Simulation summary

At the DD-PBE0 on HSE06 geometries level, carbon at an interstitial site paired with platinum on a lattice site in diamond cubic Si [Fd-3m] (charge -1, spin 1/2, about Cs symmetry, nucleus: Si with 4 Si at 2.34 to 2.36 Å, 3.24 Å from the atom with the most spin, mean of 2 alike) (remark: the isotropic part lacks core polarization) shows an isotropic ²⁹Si hyperfine coupling a of -36.8 MHz and an axial ²⁹Si hyperfine coupling b (A∥ = a + 2b) of -4.01 MHz.
According to PBEsol on HSE06 geometries, fluorine incorporated on the carbon sublattice in 4H-SiC (4H polytype, charge +2, spin 1/2, on the quasi-cubic site of C, about Cs symmetry, nucleus: Si with 3 C at 1.82 to 1.85 Å and 1 F at 1.87 Å, 3.52 Å from the atom with the most spin) (remark: this charge is never the stable one; the isotropic part lacks core polarization) has an isotropic ²⁹Si hyperfine coupling a of -19.6 MHz and an axial ²⁹Si hyperfine coupling b (A∥ = a + 2b) of -6.92 MHz.